Computed values

| Formula | Symmetry | Case | Theory | Remark | Result |
|---|---|---|---|---|---|
| zinc nitride Zn2N | Pnnm | - | DFT (PBEsol) | - | elastic Debye temperature 266.2 K |
| Cs2AuAs | Cmcm | +1.5% biaxial strain in the (001) plane | DFT (PBEsol) | - | energy relative to the unstrained cell 1.724 meV/atom; mean in-plane stress, positive in tension 0.511 GPa |
| ScGa intermetallic | Cmcm | - | HSE06 hybrid DFT | without LO-TO splitting | highest zone-center phonon 242 cm-1 |
| strontium metasilicate | P212121 | - | DFT (PBEsol) | - | elastic Debye temperature 415.4 K |